Within GGA-PBEsol, the (010) 180° DW in polar Pca21-phase HfO₂ (tetragonal mode not reversed, polar layers unshifted, strain ⊥ P: -3% along a, 0% along b) (remark: not checked against measurements) is found to have a domain wall energy of 411 mJ/m², a DW motion barrier for a uniform one-step displacement of the whole wall, O confined to its cation tetrahedron of 44.0 mJ/m² and a cross-wall polarization change (O staying in its cation tetrahedron) of 117.0 μC/cm2. the (100) 180° DW in polar Pca21-phase ZrO₂ (at +2% equibiaxial strain across the polar axis, tetragonal pattern retained and polar layers in register) was studied in r2SCAN meta-GGA (remark: not checked against measurements), where its domain wall energy equals 138.2 mJ/m², its DW motion barrier for a uniform one-step displacement of the whole wall, O confined to its cation tetrahedron equals 73.7 mJ/m² and its cross-wall polarization change (O staying in its cation tetrahedron) equals 84.7 μC/cm2. Within GGA-PBEsol, the (010) 180° DW in polar Pca21-phase Hf₀.₅Zr₀.₅O₂ (with the tetragonal pattern reversed and the polar layers in register, which is locally Pbca, cations ordered in planes that alternate along a) (remark: not checked against measurements) is found to have a domain wall energy of -24 mJ/m², a coherent wall-motion barrier per step with O passing through the cation plane of 208.4 mJ/m² and a change in polarization across the wall, with oxygen crossing the cation plane of 133.9 μC/cm2. Within LDA on r2SCAN+rVV10 geometries, the 180° domain wall on (31-40) in wurtzite GaN (an IDB* with a kink every 3½ cells, whose step moves those kinks, at +1% biaxial strain across the polar axis) (remark: not checked against measurements) is found to have a domain wall energy of 364.8 mJ/m² and an activation energy per unit area for moving the entire domain wall one step of 144.7 mJ/m². Within r2SCAN+rVV10, the 180° polarization domain wall on (314̄0) in wurtzite-structure ZnO (IDB* with kinks 3.5 u.c. apart, migration step = shift of the existing kinks) (remark: not checked against measurements) is found to have a domain wall energy of 204.5 mJ/m², an activation energy per unit area for moving the entire domain wall one step of 65.0 mJ/m², a field needed to eliminate the energy barrier to moving the whole wall at 0 K of 17 MV/cm and a ΔP across the domain wall of 170.3 μC/cm2.